DFT results

r2SCAN predicts that Ti5Ga (Cmmm, no. 65) has a density of states within about 0.4 eV of the Fermi level of 1.182 states/eV per atom and a highest zone-centre vibration of the computed cell of 263.9 cm⁻¹. PBEsol gives Ti2CrN (P-3m1) (on the lattice of Hf2CrN) a density of states within about 0.4 eV of the Fermi level of 0.940 states/eV per atom, a highest zone-centre vibration of the computed cell of 479.3 cm⁻¹ and a largest spin moment on one atom of 2.994 μB.